the gas-phase reaction YCp2(nPr) → YCp2 + nPr was studied in a collision-limit estimate on ωB97M(2)//PBE0-D3(BJ) (remark: not checked against measurements), where its log10 of an upper bound on the high-pressure rate constant in s⁻¹ at 200 °C equals -10.7, its log10 of an upper bound on the high-pressure rate constant in s⁻¹ at 300 °C equals -5.3 and its log10 of an upper bound on the high-pressure rate constant in s⁻¹ at 400 °C equals -1.5.

Within a collision-limit estimate on PBE0-D3(BJ), the gas-phase reaction Mo(NEt2)5 → Mo(NEt2)4 + NEt2 (remark: not checked against measurements) is found to have a log10 of an upper bound on the high-pressure rate constant in s⁻¹ at 200 °C of 12.7.

the gas-phase reaction Te(NCO)2 → Te(NCO) + NCO was studied in a collision-limit estimate on ωB97M-V//PBE0-D3(BJ) (remark: not checked against measurements), where its log10 of an upper bound on the high-pressure rate constant in s⁻¹ at 200 °C equals -8.6, its log10 of an upper bound on the high-pressure rate constant in s⁻¹ at 300 °C equals -3.9 and its log10 of an upper bound on the high-pressure rate constant in s⁻¹ at 400 °C equals -0.6.

the gas-phase reaction ZnCl → Zn + Cl was studied in a collision-limit estimate on r2SCAN-D4//PBE0-D3(BJ) (remark: not checked against measurements), where its log10 of an upper bound on the high-pressure rate constant in s⁻¹ at 200 °C equals -11.6, its log10 of an upper bound on the high-pressure rate constant in s⁻¹ at 300 °C equals -7.1 and its log10 of an upper bound on the high-pressure rate constant in s⁻¹ at 400 °C equals -3.9.

the gas-phase reaction TiMeCl3 → TiCl3 + Me was studied in a collision-limit estimate on CCSD(T)//PBE0-D3(BJ) (remark: not checked against measurements), where its log10 of an upper bound on the high-pressure rate constant in s⁻¹ at 200 °C equals -7.0, its log10 of an upper bound on the high-pressure rate constant in s⁻¹ at 300 °C equals -2.7 and its log10 of an upper bound on the high-pressure rate constant in s⁻¹ at 400 °C equals 0.3.

the gas-phase reaction WCl5(OSiMe3) → WCl5 + OSiMe3 was studied in a collision-limit estimate on PBE0-D3(BJ) (remark: not checked against measurements; spin-orbit coupling is treated only roughly), where its log10 of an upper bound on the high-pressure rate constant in s⁻¹ at 200 °C equals -16.7, its log10 of an upper bound on the high-pressure rate constant in s⁻¹ at 300 °C equals -10.4 and its log10 of an upper bound on the high-pressure rate constant in s⁻¹ at 400 °C equals -5.9.

Within a collision-limit estimate on PBE0-D3(BJ), the gas-phase reaction RhCp(CO)(PEt3) → RhCp(CO) + PEt3 (remark: not checked against measurements; a ground state's spin is unsure) is found to have a log10 of an upper bound on the high-pressure rate constant in s⁻¹ at 200 °C of -9.5, a log10 of an upper bound on the high-pressure rate constant in s⁻¹ at 300 °C of -4.3 and a log10 of an upper bound on the high-pressure rate constant in s⁻¹ at 400 °C of -0.7.

Within a collision-limit estimate on PBE0-D3(BJ), the gas-phase reaction CHI3 → CHI2 + I (remark: not checked against measurements) is found to have a log10 of an upper bound on the high-pressure rate constant in s⁻¹ at 200 °C of -2.3, a log10 of an upper bound on the high-pressure rate constant in s⁻¹ at 300 °C of 1.1 and a log10 of an upper bound on the high-pressure rate constant in s⁻¹ at 400 °C of 3.5.

the gas-phase reaction LaCp2Me → LaCp2 + Me was studied in a collision-limit estimate on ωB97M(2)//PBE0-D3(BJ) (remark: not checked against measurements), where its log10 of an upper bound on the high-pressure rate constant in s⁻¹ at 200 °C equals -12.5, its log10 of an upper bound on the high-pressure rate constant in s⁻¹ at 300 °C equals -7.4 and its log10 of an upper bound on the high-pressure rate constant in s⁻¹ at 400 °C equals -3.9.

Within a collision-limit estimate on CCSD(T)//PBE0-D3(BJ), the gas-phase reaction Pb(OMe)2 → Pb(OMe) + OMe (remark: not checked against measurements) is found to have a log10 of an upper bound on the high-pressure rate constant in s⁻¹ at 200 °C of -12.2, a log10 of an upper bound on the high-pressure rate constant in s⁻¹ at 300 °C of -6.9 and a log10 of an upper bound on the high-pressure rate constant in s⁻¹ at 400 °C of -3.1.

Within a collision-limit estimate on CCSD(T)//PBE0-D3(BJ), the gas-phase reaction Y(iBu)Cl2 → YCl2 + iBu (remark: not checked against measurements) is found to have a log10 of an upper bound on the high-pressure rate constant in s⁻¹ at 200 °C of -12.2, a log10 of an upper bound on the high-pressure rate constant in s⁻¹ at 300 °C of -6.6 and a log10 of an upper bound on the high-pressure rate constant in s⁻¹ at 400 °C of -2.7.

the gas-phase reaction [NbF5]2 → 2 NbF5 was studied in a collision-limit estimate on PBE0-D3(BJ) (remark: not checked against measurements), where its log10 of an upper bound on the high-pressure rate constant in s⁻¹ at 200 °C equals 10.5, its log10 of an upper bound on the high-pressure rate constant in s⁻¹ at 300 °C equals 11.9 and its log10 of an upper bound on the high-pressure rate constant in s⁻¹ at 400 °C equals 12.9.